DFT results

We ran r2SCAN with HSE06 band edges on a vacancy on the Ca sublattice (VCa) in double perovskite Ca₂ScSbO₆ (remark: further charges may be stable) and found that its zero phonon line (electron capture at charge -1) is 4.25 eV, its relaxation energy (electron capture at charge -1) is 1.24 eV, its mean phonon energy (electron capture at charge -1) is 57 meV, its lower bound on the Huang Rhys factor (electron capture at charge -1) is 21.7, its classical barrier to nonradiative capture (electron capture at charge -1) is 1.83 eV and its emission peak if radiative (electron capture at charge -1) is 3.01 eV.

When interstitial O in BiMg2O2(PO4) [Pnma] is calculated with r2SCAN with HSE06 band edges (remark: further charges may be stable), the zero phonon line (hole capture at charge -1) is 2.88 eV and the relaxation energy (hole capture at charge -1) is 2.62 eV.

We ran r2SCAN with HSE06 band edges on O vacancy in Ga(IO3)3 [P63] (site 6c at 0.05 0.22 0.89) (remark: further charges may be stable) and found that its zero phonon line (electron capture at charge +2) is 3.16 eV, its relaxation energy (electron capture at charge +2) is 1.80 eV, its mean phonon energy (electron capture at charge +2) is 24 meV, its lower bound on the Huang Rhys factor (electron capture at charge +2) is 76.5, its classical barrier to nonradiative capture (electron capture at charge +2) is 0.26 eV and its emission peak if radiative (electron capture at charge +2) is 1.36 eV.

We ran r2SCAN with HSE06 band edges on antisite Ga on the P sublattice (GaP) in Ca₃Ga₂P₄ [C2/c] (Wyckoff position 8f (0.11, 0.33, 0.48)) and found that its zero phonon line (hole capture at charge -2) is 1.14 eV, its relaxation energy (hole capture at charge -2) is 0.27 eV, its mean phonon energy (hole capture at charge -2) is 29 meV, its lower bound on the Huang Rhys factor (hole capture at charge -2) is 9.3, its classical barrier to nonradiative capture (hole capture at charge -2) is 0.73 eV and its emission peak if radiative (hole capture at charge -2) is 0.88 eV.